crystal & case & method & shortest Zn-Zn distance within the cluster [Å] & shortest distance to a surface Ta atom [Å] & net Bader charge on the cluster [e] & net Hirshfeld spin moment on the cluster [μB] & adhesion energy against the free cluster frozen in this shape (positive if bound) [eV] \\
\hline
zinc cluster containing 2 atoms, supported on tantalum(110) & lowest in energy among the heaped or upright isomers & r2SCAN+rVV10 & 2.47 & 2.68 & -0.13 & 0.0 & 2.70 \\